First-principles data

r2SCAN meta-GGA gives Cu at the Σ3(111)[1-10] coherent twin boundary in fcc Rh (with 1.33 solute atoms per square nanometre) (remark: this method missed its lab check) a strongest-binding-site segregation energy, relative to the most stable site in bulk Rh (negative if bound) of -0.11 eV.